PtNi$_{14}$Cr (P4/mmm); r2SCAN with spin–orbit coupling; MAE density 0.037 MJ/m³; anisotropy energy E$_{ani}$ 0.0027 meV per magnetic atom
Au$_{2}$PdF$_{6}$ (P-1), 197Au Mössbauer effect; r2SCAN+rVV10; quadrupolar splitting for Au -2.10 mm/s; gold electric field gradient (V$_{zz}$) -19.1 ×10²¹ V/m²; asymmetry parameter of the electric field gradient at Au 0.46